formula; space group; system; theory; remark; E_min of H ions to transfer Ed (any surviving defect) [eV]; E_min of He ions to transfer Ed (any surviving defect) [eV]; E_min of B ions to transfer Ed (any surviving defect) [eV]; E_min of F ions to transfer Ed (any surviving defect) [eV]; E_min of Ar ions to transfer Ed (any surviving defect) [eV]; E_min of As ions to transfer Ed (any surviving defect) [eV]
aluminium fluoride; -; struck F lattice atom, α-AlF3 structure, bonded to 2 Al, 176-atom cell at 0 K, kicked about 3° off the line of one of its bonds, away from that neighbour, 29° from pointing at a bonded neighbour, 57° from the c axis, on a line that passes 0.8 Å from the F atom 5.0 Å ahead; r²SCAN molecular dynamics; "not checked against measurements; from the kinematics of one head-on collision with a free atom"; 195; 65.0; 40.5; 37.4; 42.8; 57.9
disilicon dinitride oxide; -; struck Si lattice atom, sinoite structure, axes c < b < a, bonded to 3 N and 1 O, 200-atom cell at 0 K, kicked about 3° off [010], 31° from pointing at a bonded neighbour, on a line that passes 0.9 Å from the N atom 1.5 Å ahead; r²SCAN molecular dynamics; "this method missed its lab check in oxides; from the kinematics of one head-on collision with a free atom"; 367; 112; 61.2; 51.0; 50.6; 61.9
aluminum antimonide; F-43m, cubic; struck Sb lattice atom, bonded to 4 Al, 144-atom cell at 0 K, kicked along [0.17 -1 0.01], 48° from pointing at a bonded neighbour, on a line that passes 1.8 Å from the Al atom 4.8 Å ahead; r²SCAN molecular dynamics; "not checked against measurements; from the kinematics of one head-on collision with a free atom"; 421; 111; 45.7; 29.3; 18.4; 14.5